Calculated properties

compound  system  theory  remark  log10 of the reaction probability per collision from the gas (300 °C, if the layer doesn't block it)
conversion of Ru(acac)2(CO)₂* to co-adsorbed Ru(CH₃C(O)CHC(CH₂)O)(acac)(CO)₂* and H* on Ru(101̄5) covered beforehand with 5.9 NH per nm²  1.69 nm² cell, acac: acetylacetonate  harmonic transition-state theory on RPBE//rev-vdW-DF2  the search may have missed a lower arrangement of the layer; may be too fast, as any rise to the separated fragments isn't counted  -20.6